At the transition-state theory on optB88-vdW//r2SCAN+rVV10 level, phenylphosphonic acid adsorbed on clean Mo(110) (supercell area of 1.12 nm²) (remark: not checked against measurements) shows an Arrhenius E$_a$ for molecular desorption at 250 °C of 3.60 eV, a common logarithm of k$_{des}$ in s⁻¹ for the molecularly adsorbed species leaving intact at 150 °C of -22.8, a common logarithm of k$_{des}$ in s⁻¹ for the molecularly adsorbed species leaving intact at 250 °C of -14.6, a common logarithm of k$_{des}$ in s⁻¹ for the molecularly adsorbed species leaving intact at 350 °C of -9.1 and a common logarithm of k$_{des}$ in s⁻¹ for the molecularly adsorbed species leaving intact at 450 °C of -5.1.

According to PBE0-D3(BJ)//ωB97X-D3(BJ), the gas-phase dissociative electron attachment e⁻ + Nb(NMe2)4 → Nb(NMe2)3 + NMe2⁻ (remark: not checked against measurements) has a thermochemical threshold at 0 K of 3.05 eV.